Computed values

crystal & space group & functional & result \\
\hline
AuPdNi2Sc4 & R-3m & r²SCAN & number of electrons in occupied 3d states per Sc atom 1.9; barycentre of the filled part of the Sc 3d band referenced to the Fermi energy -2.25 eV; number of electrons in occupied 3d states per Ni atom 8.9; barycentre of the filled part of the Ni 3d band referenced to the Fermi energy -1.89 eV; number of electrons in occupied 4d states per Pd atom 9.3; barycentre of the filled part of the Pd 4d band referenced to the Fermi energy -3.95 eV \\
Zr2Pd3Cu & P4mm & r²SCAN & real part of the dielectric function at 633 nm 11; imaginary permittivity ε″ at 633 nm 9.9 \\